First-principles data

Cu2ClF3 in Cmc21 was studied in HSE06+D3, where its volume equals 14.2 Å³/atom. monoclinic K₂InCr₂HfS₈ in C2/m was studied in r2SCAN (remark: the magnetic order is undecided), where its magnetic moment equals 0.36 μB/atom. tetragonal Na₂Li₄VSbS₈ in P4̄2m was studied in r2SCAN+rVV10, where its volume equals 21.6 Å³/atom. Within PBEsol, orthorhombic calcium magnesium silicide (CaMgSi) in Pnma is found to have a magnetic moment of 0.00 μB/atom. LiSrCdInSe4 in I-4 was studied in r2SCAN, where its density equals 4.90 g/cm³, its energy above competing phases equals 67 meV/atom and its cohesive energy equals 3.36 eV/atom. The (83̄5̄2) facet of rhombohedral Ti₆TaRu₇ in R3̄ was studied in r2SCAN, where its work function equals 3.66 eV. Within the study of a defect in HSE06 (on r2SCAN's structures), F on O's site in Mg2Si3O8 in C2/m is found to have a dopant donor level below the conduction-band bottom, by HSE06 of 1.59 eV, a defect's acceptor level by HSE06, above the valence-band top of 5.75 eV and a defect's deepest level by HSE06, from the nearer band edge of 1.59 eV. Within r2SCAN, K2Si2O5 in I4/m is found to have a bulk modulus of 38 GPa. Within r2SCAN+rVV10, ThCu2P2 in P-3m1 is found to have a formation energy of -0.87 eV/atom. Within HSE06, triclinic TiGeF₆ in P1̄ is found to have a calculated band gap of 4.76 eV. Within r2SCAN, orthorhombic Gd₂MgHfO₆ in Ibca is found to have a magnetic moment of 0.00 μB/atom. Within r2SCAN, the (-111) surface of Ga27As25N2 in P1 is found to have a surface energy of 0.68 J/m2.